Simulation summary

Ge migration along the coincidence-lattice interface of Cu(111) with Si-terminated 3C-SiC(111) (coincidence-site match of 13:9 surface cells, θ = 13.9°, SiC strain -1.4%, -1.4%) was studied in RPBE (remark: the same calculation in r2SCAN missed its lab check; an idealized interface), where its energy of Ge in the substitutional position above its ground-state configuration there equals 0.00 eV and its E(Ge_Cu + V_Cu pair) − E(most stable Ge state there) equals 0.83 eV.